Simulation summary

| Compound | System | Theory | Remark | −E_form per atom of the adsorbed cluster, relative to isolated adatoms (positive = stable) [eV] | Detachment energy of one atom to an isolated adatom [eV] | Eb = (E_slab + n E_atom − E_cluster/slab)/n [eV] |
|---|---|---|---|---|---|---|
| a 3-atom Mn cluster on bare TiN(111), ending in Ti | lowest form found, unreacted with the surface | GGA-PBEsol | the same calculation in r2SCAN+rVV10 missed its lab check; the slab's magnetism may be an artefact | 0.35 | 0.72 | 3.81 |